DFT results

With r²SCAN+rVV10, we obtain for BaSi2S5 (Fd-3m) a main component Vzz of the EFG tensor at Ba of -12.3 ×10²¹ V/m², a (Vxx − Vyy)/Vzz at the Ba site of 0.00, an unsigned quadrupole coupling constant (QCC) of Ba of 70.1 MHz, a Ba NQR frequency ν_NQR (highest line) of 35.0 MHz, a main component Vzz of the EFG tensor at Si of -1.89 ×10²¹ V/m² and a (Vxx − Vyy)/Vzz at the Si site of 0.00.
With r2SCAN, we obtain for Sc3ZrPd4 (R-3m) a bare Drude plasma energy of 4.99 eV, a minimum unscreened plasma energy over polarizations of 4.67 eV, an energy of the lowest plasmon mode of 10.97 eV, a plasmonic quality factor −ε1/ε2 at 633 nm of 0.82, a solar absorptance at zero transmittance of 39 % and a visible light transmittance of a 10 nm film of 58 %.